Calculated properties

Crystal  System  Functional  Substitution energy [eV]
orthorhombic dicobalt silicide  Mn_Co (site 1 of 2), on 1 of 16 sublattice sites  DFT-PBEsol  0.15